Calculated properties

2H-WSe2 (P63/mmc), P on Se's site next to a vacancy of Se, 2H polytype, at the measured lattice, charge 0, C3v symmetry by RPBE -> mean distance from P to 3 W neighbours (for the defect's P) 2.374 Å